Y2MgFeC in P4/mmm, No. 123; r²SCAN + SOC; MAE/V 0.045 MJ/m³; magnetic anisotropy energy (MAE) 0.027 meV per magnetic atom
CrSnGeO6 in P42nm, No. 102; r²SCAN + SOC; MAE/V 0.040 MJ/m³; magnetic anisotropy energy (MAE) 0.023 meV per magnetic atom
VPd9In2 in P4/mmm, No. 123; r²SCAN + SOC; MAE/V -0.18 MJ/m³; magnetic anisotropy energy (MAE) -0.20 meV per magnetic atom
MgFePd14 in P4/mmm, No. 123; r²SCAN + SOC; MAE/V -0.39 MJ/m³; magnetic anisotropy energy (MAE) -0.57 meV per magnetic atom
Pd5Pt3 in I-4m2, No. 119; r²SCAN + SOC; MAE/V 1.04 MJ/m³; magnetic anisotropy energy (MAE) 0.097 meV per magnetic atom; anisotropy field 7.8 T; magnetic hardness parameter κ 3.43; theoretical maximum energy product 22 kJ/m³
V6Rh5Ir in C2/m, No. 12; r²SCAN + SOC; MAE/V 0.20 MJ/m³; magnetic anisotropy energy (MAE) 0.10 meV per magnetic atom
MnGaB in Cmmm, No. 65; r²SCAN + SOC; MAE/V 0.37 MJ/m³; magnetic anisotropy energy (MAE) 0.082 meV per magnetic atom
Pd3Pt2Au in P4/mmm, No. 123; r²SCAN + SOC; MAE/V 0.96 MJ/m³; magnetic anisotropy energy (MAE) 0.11 meV per magnetic atom